Q: What does DFT-r2SCAN give for 4H-SiC (P63mc) with As on 2.78% of the Si sites (1.3×10²¹ cm⁻³) (periodic array of neutral dopants, site beside 4 C (quasi-cubic), at the undoped r2SCAN lattice, a competing form, moved to the site beside 4 C (hexagonal), site symmetry 3m) (remark: not checked against measurements)?
A: The energy relative to the preferred form with site symmetry 3m is 0.04 eV, the mean nearest-neighbor distance of As is 1.932 Å, the shortest nearest-neighbor distance of As is 1.930 Å, the longest nearest-neighbor distance of As is 1.939 Å and the displacement of As from the lattice site is 0.01 Å.

Task: estimate the RPBE on rescaled r²SCAN geometries result for a freestanding 0.45-nm-thick (112)-oriented thin film of tetragonal niobium monoarsenide (#109) (4 atomic layers, unlike faces with the top one Nb-terminated, 300 K, current along [1-10]) (remark: not checked against measurements; gapped, so only thermal carriers conduct and the value is very unsure).
Answer: ballistic conductance per width 0.127 G₀/nm, ballistic conductance per cross-sectional area 0.0216 ×10¹⁵ S/m², ratio to the bulk's ballistic conductance per area 0.359 and ratio to the bulk's conductivity (at the same constant relaxation time) 0.134

Q: What does ωB97M-V//ωB97X-D3(BJ) give for gaseous NbH2 (name: niobium dihydride) (remark: not a one-electron transition, so may not be a spectrum's first strong band)?
A: The Nb 4d share of the orbital emptied by vertical ionization is 56 %, the Nb 5s share of the orbital emptied by vertical ionization is 38 %, the share of the orbital emptied by vertical ionization that lies outside the free atoms' occupied shells is 4 % and the root-mean-square radius of the orbital emptied by vertical ionization is 1.6 Å.

Task: estimate the HSE06 on r²SCAN geometries result for an additional sodium atom in the amorphous TiO2 matrix (charge +1, mean over cells) (remark: not checked against measurements; a learned potential made the glass).
Answer: barrier to migrate 10 Å from its lowest site 2.43 eV

Task: estimate the optB88-vdW on rev-vdW-DF2 geometries result for an ordered monolayer of the phosphonic acid C6H7O3P (R-PO(OH)2 → RPO3H* + H*, R = phenyl, H* on a surface anion) on HfO2(-111) (monoclinic, clean surface) (remark: not checked against measurements; a small difference, which magnifies errors; at one density or more, a proton has passed between the heads, so the equation gives their average form; at one density or more, protons moved, so the layer isn't quite the equation's product).
Answer: reaction energy per added molecule (on going from 2.29 to 4.58 per nm², negative if favourable) -2.3 eV

Task: estimate the r²SCAN-D4//ωB97X-D3(BJ) result for the gas-phase DI channel e⁻ + CHF2CHF → 2e⁻ + CHF2CF⁺ + H (parent molecule: 1,2,2-trifluoroethyl radical) (remark: not checked against measurements).
Answer: thermochemical threshold energy at 0 K 14.02 eV

Q: What does r²SCAN-D4/SMD//B3LYP-D4 give for acidic Si–O hydrolysis (cluster: Si(CH3)2F-OSiH3, model for: low-k SiCOH, etchant: aq. H3O⁺) (3 further explicit waters, etchant at 1 mol/L, associative path) (remark: this method missed its lab check; probably too high, as the hydronium must stay beside the bond)?
A: The Gibbs energy barrier at 25 °C (largest rise from the reactants or any minimum reached first) is 95.4 kJ/mol and the log10 of the Eyring rate per bond in s⁻¹ (25 °C, 1 mol/L of etchant) is -3.9.

Q: What does HSE06 on r²SCAN geometries give for interstitial Ni in a-SiN:H with 20 at.% H (mean over cells' lowest sites) (remark: not checked against measurements; the glass is a bond-switching model)?
A: The transition level above valence band (+1/0) is 2.90 eV.

Q: What does r²SCAN+rVV10 give for tetragonal (P42/nmc) ZrO2 with Y on 6.25% of the cation sites and compensating vacancies on 1.56% of the O sites (clamped to the polar phase's (001) plane at +1% biaxial strain, in its own lowest orientation, one quasi-random Zr30Y2O63 cell) (remark: not checked against measurements)?
A: The mean optical permittivity is 4.97.

Q: What does ωB97M-V/SMD//B3LYP-D4 with no outer waters give for the aqueous conversion of [Al(HSO3)(OH)(H2O)4]⁺ (octahedral, singlet, ligand bound by 1 O, protonated at O) to [Al(SO3)(H2O)4]⁺ (octahedral, singlet, ligand bound by 2 O) (balanced by liquid water; ligand, in any protonation state: sulfite) (remark: not checked against measurements)?
A: The standard Gibbs energy change at 25 °C is 2.8 kJ/mol.

Q: What does B3LYP-D4/C-PCM give for the third transition state in the aqueous cleavage of the Hf-O bond of Hf(OH)2F-OHf(OH)3 (a cluster model of HfO2) by H2O2 (keeping its O-O bond) (3 further explicit waters, etchant at 1 mol/L, a path on which the metal first binds the new group; at this point: 2 H transfers)?
A: The Hf-O distance (bond to the leaving group) is 2.324 Å and the magnitude of the imaginary frequency is 767 cm-1.

Q: What does r²SCAN+rVV10 give for an O atom (bonded to C, and to Ge of the surface) of intact adsorbed acetic acid on p(2×2) asymmetric-dimer reconstruction of clean Ge(100) (coverage 0.78 per nm²)?
A: The bond length O-C is 1.24 Å, the bond length O-Ge (to the surface) is 2.04 Å and the height above the adsorbate-free surface's top heavy atom is 1.1 Å.

Task: estimate the HSE06-D3(BJ)//r²SCAN+rVV10 with a ωB97M-V cluster correction result for the etch step (*Si)(*SiH)SiCl2 + HCl(g) → (*Si)SiCl3 + *SiH2 (HCl breaking the Si-Si chain bond; once the site has reacted with 1 HCl) on H-terminated Si(110) (one H per surface Si atom) (1.25 nm² cell) (remark: r2SCAN+rVV10 missed its lab check on barriers).
Answer: activation barrier (from the adsorbed state) 1.88 eV, transition-state energy (relative to the separated reactants) 1.69 eV and reverse barrier 1.28 eV

Q: What does r²SCAN+rVV10 give for a single Mo adatom on the Cu_0.75Ti_0.25 top layer of Cu(111) (remark: not checked against measurements; the program warned about an electronic state; the added element's arrangement is assumed)?
A: The hopping diffusion barrier in the easiest direction is 0.314 eV.

Q: What does ωB97M-V//ωB97X-D3(BJ) give for the reaction RuH(CO)(g) → RuH(g) + CO(g) (remark: not checked against measurements)?
A: The bond dissociation energy at 0 K is 1.96 eV.

Task: estimate the r²SCAN-D4//ωB97X-D3(BJ) result for the gas-phase dissociative ionization e⁻ + SiH2(NEtMe) → SiH2⁺ + NEtMe + 2 e⁻ (remark: not checked against measurements).
Answer: thermochemical threshold energy at 0 K 11.93 eV

Task: estimate the RPBE result for a single Ru adatom on Mo(110)-(2×1)-O with 0.5 ML of O in threefold hollow sites (including any reaction with the surface) (remark: the same calculation in r2SCAN+rVV10 missed its lab check; it reacts with the surface, and a lower structure may well be missing).
Answer: binding energy against the free atom (positive if bound) 4.15 eV

Q: What does PW6B95-D3(BJ)//ωB97X-D3(BJ) give for the gas-phase reaction RuO4 + Si(NH2)3 → RuO3 + Si(O)(NH2)3 (second reactant: a molecular model of a K centre, which is a threefold Si with an unpaired electron; surface modeled: silicon nitride) (remark: not checked against measurements; the pair has a much lower bound form, so the molecule may stay on the site instead)?
A: The reaction enthalpy at 298 K is -149.2 kJ/mol.

Task: estimate the r²SCAN-D4//ωB97X-D3(BJ) result for the gas-phase dissociation ReO2(NMe2) → ReO(NMe2) + O (remark: not checked against measurements).
Answer: bond dissociation energy at 0 K 7.51 eV

Q: What does PBE0-D3(BJ) on r²SCAN+rVV10 geometries give for the reaction Si-H + H2 → Si-H + H2 of one molecule with one Si-H bond in hydrogenated amorphous silicon nitride (a-SiN:H, 20 at.% H, Si44N62H26 supercell) (at one 1.47 Å bond picked as typical, with the attacked Si bonded to 1 H and 3 N, and the leaving H to 1 Si) (remark: the same calculation in r2SCAN+rVV10 missed its lab check on reaction energies; the glass is a bond-switching model; an exchange, so it measures only a rearrangement of the glass)?
A: The reaction energy (from the free gas and the empty glass, with the by-product removed to the gas, negative if favourable) is 0.00 eV.

Q: What does HSE06 on r²SCAN geometries give for an H atom (of a hydroxyl; nearest O at 0.971 and 2.09 Å; its O has Zn at 2.05 Å (which has 5 O), In at 2.15 Å (6 O)) at interstitial H (charge -1; as a hydroxyl; nearest metals Zn at 2.7 Å, In at 2.7 Å, Ga at 3.0 Å, Ga at 3.1 Å and In at 3.2 Å) in low-density amorphous InGaZnO4 (5.24 g/cm³) (remark: such values missed their lab check, which had only other elements; a learned potential made the glass; metals trap two of the electrons, and in HSE06 such forms are almost never as stable as charge +1; includes a lasting rearrangement of the glass)?
A: The quadrupole coupling C_Q of ²H is 0.281 MHz and the field-gradient asymmetry η is 0.04.

Q: What does optB88-vdW//rev-vdW-DF2 give for BF(ads) on Rh(211) (remark: the same calculation in rev-vdW-DF2 missed its lab check)?
A: The formation energy (against BH3(g), HF(g) and H2(g)) is -3.25 eV.

Task: estimate the DD-r²SCAN result for the point defect K_Ga in hexagonal gallium mononitride (net spin 0 μB at charge +2 and 1 μB at charge +1) (remark: the spin is unsure; may be a broken-symmetry spin state; such values missed their lab check).
Answer: vertical emission energy if radiative (electron capture at charge +2) 2.41 eV and vertical photoionization energy (hole release from charge +2) 1.28 eV

Q: What does unimolecular rate theory on ωB97M-V//PBE0-D3(BJ) give for gaseous RuO3 (10 Pa in 100 Pa of N2) (remark: this method missed its lab check on main-group rates; the fastest channel needs a change of spin, so may be far slower; unsure, as CCSD(T) disagrees)?
A: The log10 of an upper bound on the total one-step unimolecular decomposition rate in s⁻¹ (100 °C) is -39.1, the log10 of an upper bound on the total one-step unimolecular decomposition rate in s⁻¹ (200 °C) is -28.2, the log10 of an upper bound on the total one-step unimolecular decomposition rate in s⁻¹ (300 °C) is -21.2 and the log10 of an upper bound on the total one-step unimolecular decomposition rate in s⁻¹ (400 °C) is -16.3.